At the DFT (r2SCAN) level, Se_Si in eulytine (Bi4Si3O12) (on 1 of 6 sublattice sites) shows a mean dopant–neighbour distance over the 4 closest atoms of 1.844 Å and a relative variation of the volume per atom of 1.641 %.